Q: What does r2SCAN give for Mo3Si (Pm-3n) (Cr3Si-type structure, in shear on (001) along [110], other stresses relaxed)?
A: The length of the most stretched Mo–Si bond at 0% shear strain is 2.731 angstrom, the length of the most stretched Mo–Si bond at 1.4% shear strain is 2.743 angstrom, the length of the most stretched Mo–Si bond at 3.5% shear strain is 2.762 angstrom, the length of the most stretched Mo–Si bond at 7% shear strain is 2.798 angstrom, the length of the most stretched Mo–Si bond at 10.5% shear strain is 2.838 angstrom and the length of the most stretched Mo–Si bond at 14% shear strain is 2.884 angstrom.